Calculated properties

HSE06 gives a Ni substitutional on Ti in anatase (titanium(IV) oxide) (charge +1, spin 1/2, about Cs symmetry, nucleus: Ti with 6 O at 1.93 to 1.98 Å, 5.55 Å from the atom with the most spin) (remark: hardly checked against measurements for such a metal; a lower, rearranged state exists) a ⁴⁷Ti isotropic hyperfine coupling constant of 0.58 MHz and an A_dip(⁴⁷Ti) (A∥ = A_iso + 2A_dip) of 0.11 MHz.